- Hf2TiGeO8 (space group I-4): a fit to the RPA's screening (on r2SCAN's bands) inverse range of the screening 1.51 Å⁻¹
- Tl2ZnGeTe4 (space group I-42m): a fit to the RPA's screening (on r2SCAN's bands) inverse range of the screening 1.17 Å⁻¹
- BiBr3 (space group R-3c): a fit to the RPA's screening (on r2SCAN's bands) inverse range of the screening 1.13 Å⁻¹
- PbSb2O6-type CaSb2O6: a fit to the RPA's screening (on r2SCAN's bands) inverse range of the screening 1.43 Å⁻¹